DFT results

With r2SCAN with HSE06 band edges, we obtain for Vac(Na) in triclinic K5Mo4Na3O16 (space group P1) (at (0.34, 0.67, 0.68), Wyckoff 1a) a transition level above valence band (0/-1) of 1.77 eV and a transition level below conduction band (0/-1) of 4.11 eV.

With r2SCAN, we obtain for H(i)-Zr(Ga) in monoclinic gallium oxide a transition level above valence band (+2/0) of 2.86 eV.

Calculations on Li(i) in orthorhombic distrontium silicide (space group Pnma) with HSE06 yield a transition level above valence band (+1/0) of 0.82 eV and a transition level below conduction band (+1/0) of 0.00 eV.

With r2SCAN with HSE06 band edges, we obtain for N(S) in orthorhombic GeIn2S4 (space group Pnma) (4c site (0.09, 0.25, 0.45)) a transition level above valence band (+1/0) of 0.36 eV, a transition level below conduction band (+1/0) of 0.94 eV, a transition level above valence band (0/-1) of 0.40 eV and a transition level below conduction band (0/-1) of 0.90 eV.